Computed values

monoclinic Y<sub>7</sub>ScO<sub>12</sub> [Pm, no. 6] was studied in mBEEF (remark: doubtful: it includes the strain energy of another functional's geometry), where its energy of mixing from Sc2O3 and Y2O3 in the Pnma structure equals 20.49 meV/atom.
Within LAK, orthorhombic yttrium scandate (YScO<sub>3</sub>) [Pmn2<sub>1</sub>, no. 31] (remark: doubtful: it includes the strain energy of another functional's geometry) is found to have an energy of mixing from Sc2O3 and Y2O3 in the Pnma structure of 34.76 meV/atom.